DFT results

With r²SCAN+U, we obtain for Cu1 F6 K1 Ni1 [No. 74] a magnetic moment of 0.00 μB per atom.
With r²SCAN+U, we obtain for Cl1 Mn3 Na2 O14 P4 Rb1 [No. 15] a magnetic moment of 0.00 μB per atom.